Formula	Space group	Functional	Remark	Result	measured
YAlTeO₆	P3̄1c, trigonal	r2SCAN meta-GGA	-	calculated density 5.30 g/cm3; energy relative to the most stable decomposition products -14 meV atom⁻¹; cohesive energy per atom 5.60 eV/atom	-
Bi4InSe5S2	C2/m	r2SCAN+rVV10	-	theoretical energy band gap 0.00 eV	-
α-boron	R3̄m, rhombohedral	HSE06 hybrid DFT	-	theoretical smallest direct gap 2.50 eV	B (amorphous): smallest direct gap = 1.38 eV (film, from spectral dependence of imaginary permittivity, optical constants)
spinel mercury chromium sulfide	-	r2SCAN meta-GGA	-	theoretical energy band gap 0.42 eV	optical gap = 1.4 eV (spinel, 298 K)
Tb₃Dy₂Se₆ (terbium dysprosium selenide)	C2/m, monoclinic	r2SCAN+rVV10	4f moments left out	magnetic moment 0.00 Bohr magnetons per atom	-
Cs₂Ti₅O₁₁ (cesium pentatitanate)	C2/m, monoclinic	r2SCAN meta-GGA	-	magnetic moment 0.00 Bohr magnetons per atom	-
low-temperature lithium arsenate(230) surface	-	r2SCAN meta-GGA	-	surface energy γ 0.57 J m⁻²	-
intermetallic CaPdSn₂(130) surface	Cmcm, orthorhombic	r2SCAN meta-GGA	-	E_vac − E_F 3.71 eV	-